Simulation summary

| Compound | Symmetry | System | Theory | Remark | Result |
|---|---|---|---|---|---|
| ScPd | Pm-3m | neutral Sc vacancy | PBEsol | - | net moment change per monovacancy (ΔM_vac) 0.00 μ_B |
| defect chalcopyrite zinc gallium telluride | - | point defect Vac_{Ga} (q = 0), gallium chemical potential at its upper limit | r2SCAN+rVV10 | - | E_f 2.33 eV |
| Mo5Mn6Si8 | Pnma, orthorhombic | (100) surface | r2SCAN | on (100), nearest to Mo | r²SCAN barrier height E_b for dissociative chemisorption of gaseous H2 0.007 eV |
| perovskite erbium orthochromite | - | - | r2SCAN+U+rVV10 | - | heat of formation -3.30 eV atom⁻¹ |
| K2Sn2O3 | R-3m | (0001) surface | r2SCAN+rVV10 | the crystal distorts in a learned potential | E_vac − E_CBM (semilocal DFT) 1.40 eV; ionization potential (semilocal DFT) 2.54 eV |
| Sc3Si | Pm-3m, cubic | - | r2SCAN | - | volume per atom 20.4 Å³ per atom |
| Zr2TiO6 | P42/mnm, tetragonal | - | the Bethe-Salpeter equation (on r2SCAN's bands) | - | Bethe-Salpeter binding energy E_b of the first singlet exciton 0.601 eV; energy offset ΔE of the lowest optically bright exciton from the lowest singlet state 334 meV; singlet–triplet exchange splitting of the lowest exciton 120.5 meV |
| Mg4Rh7As6 | Im-3m, cubic | (211) surface | r2SCAN | - | work function Φ 4.20 eV |
| Hf2Ir | Pnma, orthorhombic | (010) surface | r2SCAN | - | γ_surf 2.07 J/m2 |
| MgV2Ru3 | P4/mmm | (001) surface | r2SCAN | - | γ_surf 1.82 J/m2 |
| BiSc7In8Se16 | C2/m, monoclinic | - | r2SCAN | - | bulk elastic modulus 43 GPa |
| Heusler ScPd2Al | Fm-3m | (110) surface | LDA | - | γ_surf 1.53 J/m2 |
| Zr9C4O2 | C2/m, monoclinic | (20-1) surface | r2SCAN | - | γ_surf 1.53 J/m2 |
| InRh2S4 | Fd-3m, cubic | - | r2SCAN | - | heat of formation -0.61 eV atom⁻¹ |
| GeSiO4 | I-4, tetragonal | - | r2SCAN | - | ρ 2.99 g/cm³; ΔE vs. competing phases 58 meV per atom; cohesive energy 5.65 eV atom⁻¹ |
| AgCuHgGeTe4 | I-4, tetragonal | - | r2SCAN+rVV10 | - | magnetic moment 0.00 μB/atom |
| AgCuGa2Se4 | I-4, tetragonal | point defect Vac_{Cu} (q = 0) | r2SCAN | - | net moment change per monovacancy (ΔM_vac) 0.00 μ_B |
| VRu4Si3 | P4/mmm, tetragonal | (100) surface | RPBE | on the RuSi side of (100), next to Ru | ΔE‡(H2* dissociation, RPBE) 0.06 eV; RPBE energy of H2 fragments coadsorbed on neighboring sites -0.15 eV |
| TaFeP | Pnma, orthorhombic | (112) surface, NM calculation | r2SCAN | - | γ_surf 2.44 J/m2 |
| Mg5Au2Cd4 | C2/m, monoclinic | - | r2SCAN | - | ρ 7.36 g/cm³; ΔE vs. competing phases 21 meV per atom; cohesive energy 2.07 eV atom⁻¹; DOS(E_F) 0.28 per eV per atom |
| InAl3N4 | Cm, monoclinic | point defect Fe_{In} | the study of a defect in HSE06 (with r2SCAN's lattice and size correction) | - | donor level below the CBM (HSE06) 3.18 eV; acceptor transition level of the defect above the valence band maximum (HSE06) 2.90 eV; HSE06 energy separation between the deepest defect level and the nearest band edge 0.64 eV |
| Mn4Co5Ga | C2/m | (510) surface | r2SCAN | on (510), next to Co and Mn | r²SCAN barrier height E_b for dissociative chemisorption of gaseous N2 0.05 eV; N2 dissociation barrier relative to the adsorbed molecule at the r2SCAN level 1.04 eV; energy of the N2 dissociation transition state with the r2SCAN functional 0.047 eV; r2SCAN dissociative adsorption energy of N2 (adjacent fragments) -2.20 eV |
| Hf3Zn3N | Fd-3m, cubic | - | r2SCAN | - | volume per atom 15.2 Å³ per atom |
| zirconium triselenide | P21/m, monoclinic | - | G0W0@r2SCAN (with r2SCAN's spin-orbit coupling added) | - | theoretical minimum direct band gap (G0W0+SOC) 1.47 eV; smallest vertical gap minus band gap by single-shot GW including spin-orbit effects 0.24 eV |
| Ca3SiO | Pnma | - | the study of doping limits (r2SCAN+rVV10, against HSE06's band edges) | - | n-type doping limit below the conduction band minimum -0.45 eV; p-type doping limit above the VBM -0.88 eV |
| MnAsS3 | C2/m, monoclinic | - | r2SCAN+rVV10 | - | heat of formation -0.46 eV atom⁻¹ |
| La18Ni12O41 | Cm, monoclinic | - | r2SCAN | - | volume per atom 12.8 Å³ per atom |
| Sb3Te | Cmcm, orthorhombic | (112) surface | r2SCAN+rVV10 | - | γ_surf 0.34 J/m2 |
| Sc3GaC | Pm-3m | - | r2SCAN | - | theoretical energy gap 0.00 eV |
| BaW2O6 | Pnnm | - | HSE06 | - | magnetic moment 0.00 μB/atom |
| Y4TlS2 | Cmcm, orthorhombic | - | r2SCAN, at 300 K with vibrations | - | vibrationally corrected r²SCAN volume at 300 K 25.40 Å³ per atom |
| PbFe2O(PO4)2 | Pmc21, orthorhombic | - | r2SCAN+U | - | ρ 4.87 g/cm³; ΔE vs. competing phases 19 meV per atom |